DFT results

## Cl-terminated m-HfO2(-111) (9.2 Cl nm⁻²), reaction Hf* + 4 Cl* + CH4(g) → Hf vacancy + HfCl3(CH3)(g) + HCl(g) at a top Hf atom (originally bonded to 4 O and 3 Cl), lateral cell area of 1.31 nm²
r²SCAN+rVV10 results
remark: this method missed its lab check on which materials etch; includes the strain of a crowded layer; may include a rearrangement of the surface
overall reaction energy, normalised to the number of atoms removed: 3.61 eV

## bare α-Al2O3(0001), reaction Al* + 3 HCl(g) + pyridine(g) → Al vacancy holding 3 H + AlCl3(py)(g) (py = pyridine) at a top Al atom (originally bonded to 3 O), 1.37 nm² cell
ωB97M-V//r²SCAN+rVV10 results
remark: not checked against measurements
overall reaction energy, normalised to the number of atoms removed: -3.05 eV

## HfF4(100) slab, reaction Hf* + 4 F* + 4 Hhfac(g) → Hf vacancy + Hf(hfac)4(g) + 4 HF(g) at a top Hf atom (originally bonded to 6 F), lateral cell area of 1.52 nm²
RPBE//r²SCAN+rVV10 results
remark: r2SCAN+rVV10 missed its lab check on which materials etch
overall reaction energy, normalised to the number of atoms removed: 2.11 eV

## YF3(010) slab, reaction Y* + 3 F* + 3 CH4(g) → Y vacancy + Y(CH3)3(g) + 3 HF(g) at a top Y atom (originally bonded to 8 F), lateral cell area of 1.66 nm²
HSE06-D3(BJ)//r²SCAN+rVV10 results
remark: r2SCAN+rVV10 missed its lab check on which materials etch
overall reaction energy, normalised to the number of atoms removed: 13.94 eV

## uncovered monoclinic ZrO2 (-111), reaction Zr* + 4 HCOOH(g) → Zr vacancy holding 4 H + Zr(HCOO)4(g) at a top Zr atom (originally bonded to 6 O), lateral cell area of 1.33 nm²
HSE06-D3(BJ)//r²SCAN+rVV10 results
remark: r2SCAN+rVV10 missed its lab check on which materials etch
overall reaction energy, normalised to the number of atoms removed: -1.16 eV

## fluorinated β-Ga2O3(010) with 11.6 F/nm², reaction Ga* + 3 F* + THF(g) → Ga vacancy + GaF3(THF)(g) at a top Ga atom (originally bonded to 3 F and 2 O), lateral cell area of 1.37 nm²
ωB97M-V//r²SCAN+rVV10 results
remark: not checked against measurements; the surface is metastable, as it has a lower form
overall reaction energy, normalised to the number of atoms removed: 3.44 eV

## δ-ZnCl2(100), reaction Zn* + 2 Cl* + CH4(g) → Zn vacancy + ZnCl(CH3)(g) + HCl(g) at a top Zn atom (originally bonded to 4 Cl), 1.82 nm² cell
ωB97M-V//r²SCAN+rVV10 results
remark: r2SCAN+rVV10 missed its lab check on which materials etch
overall reaction energy, normalised to the number of atoms removed: 3.87 eV

## GaF3(01-12) at its fivefold site, reaction Ga* + 3 F* + H(Me2amd)(g) → Ga vacancy + GaF2(Me2amd)(g) + HF(g) (Me2amd = N,N'-dimethylacetamidinate) at a top Ga atom (originally bonded to 5 F), 2.01 nm² cell
ωB97M-V//r²SCAN+rVV10 results
remark: r2SCAN+rVV10 missed its lab check on which materials etch
overall reaction energy, normalised to the number of atoms removed: 3.82 eV

## fluorine-terminated bixbyite-type In2O3(111) with a F surface density of 3.4 nm⁻², reaction In* + 3 F* + 3 Al(CH3)3(g) → In vacancy + In(CH3)3(g) + 3 AlF(CH3)2(g) at a top In atom (originally bonded to 3 O and 3 F), lateral cell area of 1.78 nm²
r²SCAN+rVV10 results
remark: this method missed its lab check on which materials etch
overall reaction energy, normalised to the number of atoms removed: 2.88 eV

## solid AlF3 in R-3c, etch reaction AlF3(s) + 2 NH3(g) → AlF3(NH3)2(g)
ωB97M-V//r²SCAN+rVV10 results
remark: only r2SCAN+rVV10 has a lab check's verdict
overall reaction energy, normalised to the number of atoms removed: 0.54 eV

## solid LaF3 in P-3c1, etch reaction LaF3(s) + 2 PMe3(g) → LaF3(PMe3)2(g)
r²SCAN+rVV10 results
overall reaction energy, normalised to the number of atoms removed: 2.95 eV

## MgF2(110), reaction Mg* + 2 F* + H2(g) → Mg vacancy + MgHF(g) + HF(g) at a top Mg atom (originally bonded to 5 F), 1.58 nm² cell
RPBE//r²SCAN+rVV10 results
remark: r2SCAN+rVV10 missed its lab check on which materials etch
overall reaction energy, normalised to the number of atoms removed: 5.91 eV

## SnF4(001) slab, reaction Sn* + 4 F* + H(Me2amd)(g) → Sn vacancy + SnF3(Me2amd)(g) + HF(g) (Me2amd = N,N'-dimethylacetamidinate) at a top Sn atom (originally bonded to 6 F), lateral cell area of 1.65 nm²
rev-vdW-DF2//r²SCAN+rVV10 results
remark: r2SCAN+rVV10 missed its lab check on which materials etch
overall reaction energy, normalised to the number of atoms removed: 2.64 eV

## HfF4(100) slab, reaction Hf* + 4 F* + CH3SH(g) → Hf vacancy + HfF3(SCH3)(g) + HF(g) at a top Hf atom (originally bonded to 6 F), lateral cell area of 1.52 nm²
RPBE//r²SCAN+rVV10 results
remark: r2SCAN+rVV10 missed its lab check on which materials etch
overall reaction energy, normalised to the number of atoms removed: 1.80 eV

## solid CuCl2 in C2/m, etch reaction CuCl2(s) + 2 CH3CN(g) → CuCl2(CH3CN)2(g)
r²SCAN+rVV10 results
overall reaction energy, normalised to the number of atoms removed: 0.56 eV

## surface-fluorinated wurtzite ZnO(10-10), θ(F) = 11.9 nm⁻², reaction Zn* + 2 F* + HCOOH(g) → Zn vacancy + ZnF(HCOO)(g) + HF(g) at a top Zn atom (originally bonded to 4 F and 1 O), lateral cell area of 1.34 nm²
RPBE//r²SCAN+rVV10 results
remark: r2SCAN+rVV10 missed its lab check on which materials etch; the surface is metastable, as it has a lower form
overall reaction energy, normalised to the number of atoms removed: 1.39 eV

## NiF2(110) slab, reaction Ni* + 2 F* + Hhfac(g) → Ni vacancy + NiF(hfac)(g) + HF(g) at a top Ni atom (originally bonded to 5 F), lateral cell area of 1.20 nm²
r²SCAN+rVV10 results
remark: this method missed its lab check on which materials etch
overall reaction energy, normalised to the number of atoms removed: 4.83 eV

## ZnF2(110), reaction Zn* + 2 F* + SiI4(g) → Zn vacancy + ZnFI(g) + SiFI3(g) at a top Zn atom (originally bonded to 5 F), 1.65 nm² cell
r²SCAN+rVV10 results
remark: this method missed its lab check on which materials etch
overall reaction energy, normalised to the number of atoms removed: 2.52 eV

## CoCl2(10-14) slab, reaction Co* + 2 Cl* + Hhfac(g) → Co vacancy + CoCl(hfac)(g) + HCl(g) at a top Co atom (originally bonded to 5 Cl), lateral cell area of 1.49 nm²
HSE06-D3(BJ)//r²SCAN+rVV10 results
remark: r2SCAN+rVV10 missed its lab check on which materials etch
overall reaction energy, normalised to the number of atoms removed: 2.76 eV

## amorphous ZrF4 model, reaction Zr* + 4 F* + HCl(g) → Zr vacancy + ZrF3Cl(g) + HF(g) at a top Zr atom (originally bonded to 6 F), lateral cell area of 1.39 nm²
rev-vdW-DF2//r²SCAN+rVV10 results
remark: r2SCAN+rVV10 missed its lab check on which materials etch; one site of one small amorphous model
overall reaction energy, normalised to the number of atoms removed: 2.62 eV

## Ru(0001) with an adatom, reaction Ru* + 2 Hacac(g) → Ru(acac)2(g) + H2(g) at the added Ru atom (originally bonded to 3 Ru), 1.57 nm² cell
RPBE//r²SCAN+rVV10 results
remark: not checked against measurements; its electronic state is in doubt
overall reaction energy, normalised to the number of atoms removed: 0.79 eV

## fluorinated bixbyite Y2O3(111), with 3.1 F per nm², reaction Y* + 3 F* + 3 Sn(acac)2(g) → Y vacancy + Y(acac)3(g) + 3 SnF(acac)(g) at a top Y atom (originally bonded to 3 O and 3 F), 1.94 nm² cell
rev-vdW-DF2//r²SCAN+rVV10 results
remark: r2SCAN+rVV10 missed its lab check on which materials etch
overall reaction energy, normalised to the number of atoms removed: 5.95 eV

## ScF3(100) at its fivefold site, reaction Sc* + 3 F* + Al(CH3)3(g) → Sc vacancy + ScF2(CH3)(g) + AlF(CH3)2(g) at a top Sc atom (originally bonded to 5 F), lateral cell area of 1.62 nm²
RPBE//r²SCAN+rVV10 results
remark: r2SCAN+rVV10 missed its lab check on which materials etch; the vacancy's form may be peculiar to r2SCAN+rVV10
overall reaction energy, normalised to the number of atoms removed: 5.15 eV

## NiCl2(10-14) slab, reaction Ni* + 2 Cl* + 2 HNMe2(g) → Ni vacancy + Ni(NMe2)2(g) + 2 HCl(g) at a top Ni atom (originally bonded to 5 Cl), lateral cell area of 1.44 nm²
RPBE//r²SCAN+rVV10 results
remark: r2SCAN+rVV10 missed its lab check on which materials etch; its electronic state is in doubt
overall reaction energy, normalised to the number of atoms removed: 2.78 eV

## anatase TiO2(101) after fluorination to 10.3 F nm⁻², reaction Ti* + 4 F* + 2 Hacac(g) → Ti vacancy + TiF2(acac)2(g) + 2 HF(g) at a top Ti atom (originally bonded to 4 O and 2 F), lateral cell area of 1.16 nm²
HSE06-D3(BJ)//r²SCAN+rVV10 results
remark: r2SCAN+rVV10 missed its lab check on which materials etch
overall reaction energy, normalised to the number of atoms removed: 3.59 eV

## InF3(01-12) slab, reaction In* + 3 F* + 3 Zn(C2H5)2(g) → In vacancy + In(C2H5)3(g) + 3 ZnF(C2H5)(g) at a top In atom (originally bonded to 6 F), lateral cell area of 1.17 nm²
r²SCAN+rVV10 results
remark: this method missed its lab check on which materials etch
overall reaction energy, normalised to the number of atoms removed: 4.07 eV